First-principles data

HSE06 hybrid DFT predicts that the Mg-Be pair (Mg<sub>Ga</sub>–Be<sub>Ga</sub>) in monoclinic Ga<sub>2</sub>O<sub>3</sub> (ground-state structure at each charge state q) (remark: the pair may not be bound; the supercell may bias an open shell's anisotropy; not checked against measurements) has an ε(-1/-2) − E<sub>VBM</sub> at ΔV/V = -1.5% (hydrostatic) of 1.620 eV, an ε(-1/-2) − E<sub>VBM</sub> at ΔV/V = +1.5% (hydrostatic) of 1.620 eV, an ε(-1/-2) − E<sub>VBM</sub> at -2% biaxial (001) strain of 1.538 eV, an ε(-1/-2) − E<sub>VBM</sub> at +2% biaxial (001) strain of 1.633 eV, a (-1/-2) charge transition level above the VBM at -1% strain under uniaxial stress along [100] of 1.604 eV and a (-1/-2) charge transition level above the VBM at +1% strain under uniaxial stress along [100] of 1.642 eV. HSE06 hybrid DFT predicts that the S-Ca pair (S<sub>O</sub>–Ca<sub>Hf</sub>) in monoclinic HfO<sub>2</sub> (ground-state structure at each charge state q) (remark: not checked against measurements) has an ε(0/-2) − E<sub>VBM</sub> at ΔV/V = -1.5% (hydrostatic) of 2.705 eV, an ε(0/-2) − E<sub>VBM</sub> at ΔV/V = +1.5% (hydrostatic) of 2.796 eV, an ε(0/-2) − E<sub>VBM</sub> at -2% biaxial (001) strain of 2.971 eV, an ε(0/-2) − E<sub>VBM</sub> at +2% biaxial (001) strain of 2.630 eV, a (0/-2) charge transition level above the VBM at -1% strain under uniaxial stress along [100] of 2.708 eV and a (0/-2) charge transition level above the VBM at +1% strain under uniaxial stress along [100] of 2.793 eV. HSE06 hybrid DFT gives interstitial Ta in α-Al2O3 in R-3c (in its lowest form at each charge) (remark: the same atoms are lower as another defect; a doubtful state; the supercell may bias an open shell's anisotropy; not checked against measurements) an ε(+4/+3) − E<sub>VBM</sub> at ΔV/V = -1.5% (hydrostatic) of 3.865 eV, an ε(+4/+3) − E<sub>VBM</sub> at ΔV/V = +1.5% (hydrostatic) of 3.840 eV, an ε(+4/+3) − E<sub>VBM</sub> at -2% biaxial (001) strain of 3.874 eV, an ε(+4/+3) − E<sub>VBM</sub> at +2% biaxial (001) strain of 3.640 eV, a (+4/+3) charge transition level above the VBM at -1% strain under uniaxial stress along [100] of 3.854 eV and a (+4/+3) charge transition level above the VBM at +1% strain under uniaxial stress along [100] of 3.814 eV. HSE06 hybrid DFT predicts that the Fe-In pair (Fe<sub>i</sub>–In<sub>Si</sub>) in Si (ground-state structure at each charge state q) has an ε(+1/0) − E<sub>VBM</sub> at ΔV/V = -1.5% (hydrostatic) of 0.152 eV, an ε(+1/0) − E<sub>VBM</sub> at ΔV/V = +1.5% (hydrostatic) of 0.186 eV, a defect level (+1/0) above E<sub>v</sub> with -2% biaxial strain in the (001) plane, in the energetically preferred orientation of 0.067 eV, a defect level (+1/0) above E<sub>v</sub> with +2% biaxial strain in the (001) plane, in the energetically preferred orientation of 0.043 eV, a (+1/0) charge transition level above the VBM at -1% strain under uniaxial stress along [110], most favorable defect orientation of 0.109 eV and a (+1/0) charge transition level above the VBM at +1% strain under uniaxial stress along [110], most favorable defect orientation of 0.145 eV. HSE06 hybrid DFT predicts that the Ge-Ca pair (Ge<sub>Al</sub>–Ca<sub>Al</sub>) in AlN (ground-state structure at each charge state q) (remark: not checked against measurements) has an ε(+1/0) − E<sub>VBM</sub> at ΔV/V = -1.5% (hydrostatic) of 0.687 eV, an ε(+1/0) − E<sub>VBM</sub> at ΔV/V = +1.5% (hydrostatic) of 0.679 eV, an ε(+1/0) − E<sub>VBM</sub> at -2% biaxial (001) strain of 0.891 eV, an ε(+1/0) − E<sub>VBM</sub> at +2% biaxial (001) strain of 0.472 eV, a (+1/0) charge transition level above the VBM at -1% strain under uniaxial stress along [100], most favorable defect orientation of 0.726 eV and a (+1/0) charge transition level above the VBM at +1% strain under uniaxial stress along [100], most favorable defect orientation of 0.644 eV. HSE06 hybrid DFT gives the Y-Mg pair (Y<sub>Ti</sub>–Mg<sub>Ti</sub>) in anatase TiO<sub>2</sub> in I4<sub>1</sub>/amd (ground-state structure at each charge state q) (remark: the pair may not be bound; its two charges lie on unlike sites or axes; not checked against measurements) an ε(-1/-3) − E<sub>VBM</sub> at ΔV/V = -1.5% (hydrostatic) of 1.498 eV, an ε(-1/-3) − E<sub>VBM</sub> at -2% biaxial (001) strain of 1.738 eV and a (-1/-3) charge transition level above the VBM at -1% strain under uniaxial stress along [100], most favorable defect orientation of 1.549 eV. HSE06 hybrid DFT predicts that the Ti-B pair (Ti<sub>Hf</sub>–B<sub>Si</sub>) in zircon-type HfSiO<sub>4</sub> (ground-state structure at each charge state q) (remark: the pair may not be bound; the supercell may bias an open shell's anisotropy; its two charges lie on unlike sites or axes; not checked against measurements) has an ε(-1/-2) − E<sub>VBM</sub> at ΔV/V = -1.5% (hydrostatic) of 4.425 eV, an ε(-1/-2) − E<sub>VBM</sub> at ΔV/V = +1.5% (hydrostatic) of 4.184 eV, an ε(-1/-2) − E<sub>VBM</sub> at -2% biaxial (001) strain of 4.624 eV, an ε(-1/-2) − E<sub>VBM</sub> at +2% biaxial (001) strain of 3.999 eV, a (-1/-2) charge transition level above the VBM at -1% strain under uniaxial stress along [100], most favorable defect orientation of 4.373 eV and a (-1/-2) charge transition level above the VBM at +1% strain under uniaxial stress along [100], most favorable defect orientation of 4.220 eV. HSE06 hybrid DFT predicts that the complex formed by vanadium at the Si position and Be at the Si position in 4H-SiC (ground-state structure at each charge state q) (remark: not checked against measurements) has an ε(0/-1) − E<sub>VBM</sub> at ΔV/V = -1.5% (hydrostatic) of 0.622 eV, an ε(0/-1) − E<sub>VBM</sub> at ΔV/V = +1.5% (hydrostatic) of 0.644 eV, an ε(0/-1) − E<sub>VBM</sub> at -2% biaxial (001) strain of 0.592 eV, an ε(0/-1) − E<sub>VBM</sub> at +2% biaxial (001) strain of 0.553 eV, a (0/-1) charge transition level above the VBM at -1% strain under uniaxial stress along [100], most favorable defect orientation of 0.577 eV and a (0/-1) charge transition level above the VBM at +1% strain under uniaxial stress along [100], most favorable defect orientation of 0.585 eV. HSE06 hybrid DFT gives Fe at the Y position in cubic Y<sub>2</sub>O<sub>3</sub> (ground-state structure at each charge state q) (remark: the supercell may bias an open shell's anisotropy; not checked against measurements) an ε(0/-1) − E<sub>VBM</sub> at ΔV/V = -1.5% (hydrostatic) of 3.440 eV, an ε(0/-1) − E<sub>VBM</sub> at ΔV/V = +1.5% (hydrostatic) of 3.234 eV, a defect level (0/-1) above E<sub>v</sub> with -2% biaxial strain in the (001) plane, in the energetically preferred orientation of 3.411 eV, a defect level (0/-1) above E<sub>v</sub> with +2% biaxial strain in the (001) plane, in the energetically preferred orientation of 3.107 eV, a (0/-1) charge transition level above the VBM at -1% strain under uniaxial stress along [110], most favorable defect orientation of 3.356 eV and a (0/-1) charge transition level above the VBM at +1% strain under uniaxial stress along [110], most favorable defect orientation of 3.295 eV. HSE06 hybrid DFT gives F on O's site next to Zn on Sn's site in rutile SnO2 in P42/mnm (in its lowest form at each charge) (remark: the supercell may bias an open shell's anisotropy; not checked against measurements) an ε(0/-1) − E<sub>VBM</sub> at ΔV/V = -1.5% (hydrostatic) of 0.951 eV, an ε(0/-1) − E<sub>VBM</sub> at ΔV/V = +1.5% (hydrostatic) of 0.971 eV, an ε(0/-1) − E<sub>VBM</sub> at -2% biaxial (001) strain of 0.943 eV, an ε(0/-1) − E<sub>VBM</sub> at +2% biaxial (001) strain of 0.980 eV, a (0/-1) charge transition level above the VBM at -1% strain under uniaxial stress along [100] of 0.962 eV and a (0/-1) charge transition level above the VBM at +1% strain under uniaxial stress along [100] of 0.965 eV. HSE06 hybrid DFT predicts that N on As's site next to Sn on Ga's site in zinc-blende GaAs in F-43m (in its lowest form at each charge) (remark: the pair may not be bound) has an ε(+1/0) − E<sub>VBM</sub> at ΔV/V = -1.5% (hydrostatic) of 1.021 eV, an ε(+1/0) − E<sub>VBM</sub> at ΔV/V = +1.5% (hydrostatic) of 0.975 eV, a defect level (+1/0) above E<sub>v</sub> with -2% biaxial strain in the (001) plane, in the energetically preferred orientation of 0.936 eV, a defect level (+1/0) above E<sub>v</sub> with +2% biaxial strain in the (001) plane, in the energetically preferred orientation of 0.815 eV, a (+1/0) charge transition level above the VBM at -1% strain under uniaxial stress along [110], most favorable defect orientation of 0.924 eV and a (+1/0) charge transition level above the VBM at +1% strain under uniaxial stress along [110], most favorable defect orientation of 0.930 eV. HSE06 hybrid DFT gives the Sc-F pair (Sc<sub>Mg</sub>–F<sub>O</sub>) in MgO (ground-state structure at each charge state q) (remark: the spin is unsure; the supercell may bias an open shell's anisotropy; not checked against measurements) an ε(+1/0) − E<sub>VBM</sub> at ΔV/V = -1.5% (hydrostatic) of 6.469 eV, an ε(+1/0) − E<sub>VBM</sub> at ΔV/V = +1.5% (hydrostatic) of 6.309 eV, a defect level (+1/0) above E<sub>v</sub> with -2% biaxial strain in the (001) plane, in the energetically preferred orientation of 6.474 eV, a defect level (+1/0) above E<sub>v</sub> with +2% biaxial strain in the (001) plane, in the energetically preferred orientation of 6.149 eV, a (+1/0) charge transition level above the VBM at -1% strain under uniaxial stress along [110], most favorable defect orientation of 6.364 eV and a (+1/0) charge transition level above the VBM at +1% strain under uniaxial stress along [110], most favorable defect orientation of 6.273 eV. HSE06 hybrid DFT gives P on Si's site next to interstitial H in ZrSiO4 in I41/amd (in its lowest form at each charge) (remark: it may have changed its form; not checked against measurements) an ε(0/-2) − E<sub>VBM</sub> at ΔV/V = -1.5% (hydrostatic) of 5.962 eV. HSE06 hybrid DFT gives Mn at the B position in cubic BAs (ground-state structure at each charge state q) (remark: not checked against measurements) an ε(+1/0) − E<sub>VBM</sub> at ΔV/V = -1.5% (hydrostatic) of 0.034 eV, an ε(+1/0) − E<sub>VBM</sub> at ΔV/V = +1.5% (hydrostatic) of 0.022 eV, a defect level (+1/0) above E<sub>v</sub> with -2% biaxial strain in the (001) plane, in the energetically preferred orientation of 0.041 eV and a (+1/0) charge transition level above the VBM at +1% strain under uniaxial stress along [110], most favorable defect orientation of 0.002 eV. HSE06 hybrid DFT predicts that La on Zr's site next to N on O's site in monoclinic ZrO2 in P21/c (in its lowest form at each charge) (remark: the supercell may bias an open shell's anisotropy; its two charges lie on unlike sites or axes; not checked against measurements) has an ε(+1/0) − E<sub>VBM</sub> at ΔV/V = -1.5% (hydrostatic) of 2.046 eV, an ε(+1/0) − E<sub>VBM</sub> at ΔV/V = +1.5% (hydrostatic) of 2.104 eV, an ε(+1/0) − E<sub>VBM</sub> at +2% biaxial (001) strain of 2.219 eV, a (+1/0) charge transition level above the VBM at -1% strain under uniaxial stress along [100] of 1.999 eV and a (+1/0) charge transition level above the VBM at +1% strain under uniaxial stress along [100] of 2.173 eV. HSE06 hybrid DFT predicts that Tc on Ge's site in rutile GeO2 in P42/mnm (in its lowest form at each charge) (remark: the supercell may bias an open shell's anisotropy; not checked against measurements) has an ε(+2/+1) − E<sub>VBM</sub> at ΔV/V = -1.5% (hydrostatic) of 0.522 eV, an ε(+2/+1) − E<sub>VBM</sub> at ΔV/V = +1.5% (hydrostatic) of 0.548 eV, an ε(+2/+1) − E<sub>VBM</sub> at -2% biaxial (001) strain of 0.525 eV, an ε(+2/+1) − E<sub>VBM</sub> at +2% biaxial (001) strain of 0.591 eV, a (+2/+1) charge transition level above the VBM at -1% strain under uniaxial stress along [100] of 0.536 eV and a (+2/+1) charge transition level above the VBM at +1% strain under uniaxial stress along [100] of 0.546 eV. HSE06 hybrid DFT predicts that the Sn-N pair (Sn<sub>Ge</sub>–N<sub>Ge</sub>) in Ge (ground-state structure at each charge state q) has an ε(0/-1) − E<sub>VBM</sub> at ΔV/V = -1.5% (hydrostatic) of 0.483 eV, an ε(0/-1) − E<sub>VBM</sub> at ΔV/V = +1.5% (hydrostatic) of 0.441 eV, a defect level (0/-1) above E<sub>v</sub> with +2% biaxial strain in the (001) plane, in the energetically preferred orientation of 0.186 eV, a (0/-1) charge transition level above the VBM at -1% strain under uniaxial stress along [110], most favorable defect orientation of 0.337 eV and a (0/-1) charge transition level above the VBM at +1% strain under uniaxial stress along [110], most favorable defect orientation of 0.332 eV. HSE06 hybrid DFT gives the Si-Mg pair (Si<sub>Al</sub>–Mg<sub>Al</sub>) in rhombohedral LaAlO<sub>3</sub> (ground-state structure at each charge state q) (remark: rough, as the host's stress is far from linear; the supercell may bias an open shell's anisotropy; not checked against measurements) an ε(+1/0) − E<sub>VBM</sub> at ΔV/V = -1.5% (hydrostatic) of 0.193 eV, an ε(+1/0) − E<sub>VBM</sub> at ΔV/V = +1.5% (hydrostatic) of 0.224 eV, an ε(+1/0) − E<sub>VBM</sub> at +2% biaxial (001) strain of 0.238 eV, a (+1/0) charge transition level above the VBM at -1% strain under uniaxial stress along [100], most favorable defect orientation of 0.106 eV and a (+1/0) charge transition level above the VBM at +1% strain under uniaxial stress along [100], most favorable defect orientation of 0.178 eV. HSE06 hybrid DFT predicts that the H-vacancy pair (H<sub>i</sub>–V<sub>Al</sub>) in AlAs (ground-state structure at each charge state q) (remark: the spin is unsure; not checked against measurements) has an ε(0/-1) − E<sub>VBM</sub> at ΔV/V = -1.5% (hydrostatic) of 0.669 eV, an ε(0/-1) − E<sub>VBM</sub> at ΔV/V = +1.5% (hydrostatic) of 0.694 eV, a defect level (0/-1) above E<sub>v</sub> with +2% biaxial strain in the (001) plane, in the energetically preferred orientation of 0.578 eV, a (0/-1) charge transition level above the VBM at -1% strain under uniaxial stress along [110], most favorable defect orientation of 0.617 eV and a (0/-1) charge transition level above the VBM at +1% strain under uniaxial stress along [110], most favorable defect orientation of 0.654 eV. HSE06 hybrid DFT predicts that Si on N's site next to Si on N's site in beta-Si3N4 in P63/m (in its lowest form at each charge) (remark: its two charges lie on unlike sites or axes; not checked against measurements) has an ε(0/-2) − E<sub>VBM</sub> at ΔV/V = -1.5% (hydrostatic) of 4.803 eV, an ε(0/-2) − E<sub>VBM</sub> at ΔV/V = +1.5% (hydrostatic) of 5.052 eV, an ε(0/-2) − E<sub>VBM</sub> at -2% biaxial (001) strain of 4.206 eV, an ε(0/-2) − E<sub>VBM</sub> at +2% biaxial (001) strain of 5.623 eV, a (0/-2) charge transition level above the VBM at -1% strain under uniaxial stress along [100], most favorable defect orientation of 4.678 eV and a (0/-2) charge transition level above the VBM at +1% strain under uniaxial stress along [100], most favorable defect orientation of 4.917 eV. HSE06 hybrid DFT gives S on C's site next to a vacancy of C in C in Fd-3m (in its lowest form at each charge) an ε(0/-1) − E<sub>VBM</sub> at ΔV/V = -1.5% (hydrostatic) of 3.777 eV, an ε(0/-1) − E<sub>VBM</sub> at ΔV/V = +1.5% (hydrostatic) of 3.627 eV, a defect level (0/-1) above E<sub>v</sub> with -2% biaxial strain in the (001) plane, in the energetically preferred orientation of 3.727 eV, a defect level (0/-1) above E<sub>v</sub> with +2% biaxial strain in the (001) plane, in the energetically preferred orientation of 3.266 eV, a (0/-1) charge transition level above the VBM at -1% strain under uniaxial stress along [110], most favorable defect orientation of 3.734 eV and a (0/-1) charge transition level above the VBM at +1% strain under uniaxial stress along [110], most favorable defect orientation of 3.629 eV. HSE06 hybrid DFT gives the N-Al pair (N<sub>O</sub>–Al<sub>La</sub>) in A-type La<sub>2</sub>O<sub>3</sub> (ground-state structure at each charge state q) (remark: the supercell may bias an open shell's anisotropy; its two charges lie on unlike sites or axes; not checked against measurements) an ε(+4/+2) − E<sub>VBM</sub> at ΔV/V = -1.5% (hydrostatic) of 1.836 eV, an ε(+4/+2) − E<sub>VBM</sub> at ΔV/V = +1.5% (hydrostatic) of 1.949 eV, an ε(+4/+2) − E<sub>VBM</sub> at -2% biaxial (001) strain of 1.642 eV, an ε(+4/+2) − E<sub>VBM</sub> at +2% biaxial (001) strain of 2.027 eV, a (+4/+2) charge transition level above the VBM at -1% strain under uniaxial stress along [100], most favorable defect orientation of 1.825 eV and a (+4/+2) charge transition level above the VBM at +1% strain under uniaxial stress along [100], most favorable defect orientation of 1.867 eV. HSE06 hybrid DFT gives the Sn-C pair (Sn<sub>Si</sub>–C<sub>Si</sub>) in alpha-quartz SiO<sub>2</sub> (ground-state structure at each charge state q) (remark: the supercell may bias an open shell's anisotropy; its two charges lie on unlike sites or axes; not checked against measurements) an ε(+1/0) − E<sub>VBM</sub> at ΔV/V = -1.5% (hydrostatic) of 0.907 eV, an ε(+1/0) − E<sub>VBM</sub> at ΔV/V = +1.5% (hydrostatic) of 1.011 eV, an ε(+1/0) − E<sub>VBM</sub> at -2% biaxial (001) strain of 0.890 eV, an ε(+1/0) − E<sub>VBM</sub> at +2% biaxial (001) strain of 1.041 eV, a (+1/0) charge transition level above the VBM at -1% strain under uniaxial stress along [100], most favorable defect orientation of 0.964 eV and a (+1/0) charge transition level above the VBM at +1% strain under uniaxial stress along [100], most favorable defect orientation of 0.967 eV.